| Crystal | Symmetry | System | Functional | Remark | Result |
|---|---|---|---|---|---|
| initially clean W(110) after adsorption of 28.3 F atoms per nm² | - | A = 0.85 nm² per surface cell | r²SCAN+rVV10 | a rebuilt layer, which a real surface needn't reach | mean q_Bader(W) before modification, lifted surface W bonded to 6 added F atoms -0.07 e; ⟨q_Bader⟩ after modification, lifted surface W bonded to 6 added F 3.43 e |
| bare monoclinic HfO2(-111) | - | surface Hf atom (bonded to 6 O, and to O of the adsorbate; 1.3 Å below the adsorbate-free surface's top heavy atom) beside intact adsorbed MeOH, coverage 0.76 per nm² | HSE06 ΔSCF on r²SCAN+rVV10 geometries | its lab check passed, but had no case like this; less sure for a transition metal in a compound | EB(Hf 4f7/2) − EB(substrate Hf 4f7/2) 0.10 eV |
| one Fe atom on free-standing monolayer 1H-MoSe2 with two Se vacancies, one in each face and as close as they can be | - | - | RPBE on r²SCAN+rVV10 geometries | not checked against measurements; assumes that the spin changes freely; leaving the opening costs more | out-of-plane migration barrier through the layer from the landing site 1.51 eV |
| In2O3 in the amorphous state | - | O atom (bonded to 3 In; 3.89 Å from the defect) at interstitial H (charge -1; as a hydroxyl; nearest metals In at 2.6 Å, In at 2.7 Å, In at 2.7 Å, In at 2.8 Å and In at 2.9 Å) | r2SCAN | such values missed their lab check; a learned potential made the glass; it may ionize in a larger cell; metals trap two of the electrons, and in HSE06 such forms are almost never as stable as charge +1 | ¹⁷O quadrupolar coupling constant C_Q 5.60 MHz; ηQ 0.61 |
| reaction SiH(SiH3)2-SiH3 + F⁻ (Si-Si cleavage, aqueous, Si cluster model) | - | explicit solvation by 3 extra waters, 1 molar etchant, direct channel, not via an adduct | DLPNO-CCSD(T)/CBS//B3LYP-D4 plus ωB97M-V/SMD solvation | this method missed its lab check; the change with temperature is unreliable | base-10 logarithm of the per-bond Eyring rate in s⁻¹ at 80 °C and an etchant concentration of 1 mol L⁻¹ -7.7 |
| H-adatom-decorated Nb_Mo in isolated 1L 2H-MoS2 | - | - | HSE06 | the same atoms are lower as another defect; not checked against measurements | formation energy when neutral (from bcc Nb, H2 gas and bcc Mo) -0.38 eV |
| tetragonal Mo5Si3 | I4/mcm | - | r2SCAN | not checked against measurements | areal ballistic conductance for transport normal to the (001) plane 0.432 ×10¹⁵ S/m²; areal ballistic conductance for transport normal to the (100) plane 0.496 ×10¹⁵ S/m²; areal ballistic conductance for transport normal to the (110) plane 0.463 ×10¹⁵ S/m²; areal ballistic conductance for transport normal to the (101) plane 0.449 ×10¹⁵ S/m²; areal ballistic conductance for transport normal to the (111) plane 0.457 ×10¹⁵ S/m²; orientation-averaged ballistic conductance per unit area 0.471 ×10¹⁵ S/m² |
| the second transition state in the aqueous cleavage of the Si-O bond of Si(NH2)2(OH)-OSiH3 (a cluster model of silicon oxynitride) by acid hydrolysis with H3O⁺ | - | 3 further explicit waters, etchant at 1 mol/L, associative path; at this point: H transfer | B3LYP-D4/C-PCM | - | Si–O_LG distance (LG: leaving group) 1.653 Å; abs(ν_imag) 554 cm⁻¹ |
| single gas-phase pair of neutral C and Ar atoms | - | lowest-energy electronic state found | scalar-relativistic r²SCAN | - | highest occupied molecular orbital energy at a separation of 2.4 Å -6.10 eV |
| Cr_Al at the 180° (21-30) domain wall in wurtzite AlN | - | kinked IDB*, kink spacing 2½ cells, migrating by kink motion, charge state 0, one defect per 82 Å² of wall | r²SCAN+rVV10 | not checked against measurements | migration barrier for the domain-wall step through the defect, easier direction 0.830 eV; energy barrier for the domain wall to step through the defect in the harder direction 0.838 eV; overall energy barrier for the domain wall to pass the defect, easier direction 1.254 eV; overall migration barrier of the domain wall past the defect in the harder direction 1.298 eV; energy barrier for moving the defect-free domain wall over the same wall area 1.025 eV |
| bare InP(110) | - | reaction Te (adatom) + P (top layer) → Te (top layer) + P (adatom) (an adatom's exchange into the top layer), lateral cell area of 1.47 nm² | r²SCAN+rVV10 | not checked against measurements | energy change of the reaction 0.61 eV; ΔE to the best-site product found 0.47 eV |
| atomic H adsorbed on Ir(111) precovered with 5.8 NH per nm² | - | 1.03 nm² cell | rev-vdW-DF2 | - | Bader charge on the adsorbate (net) -0.12 e; work function change upon adsorption, ΔΦ 0.02 eV; maximum harmonic vibrational wavenumber of the adsorbate 2077 cm⁻¹ |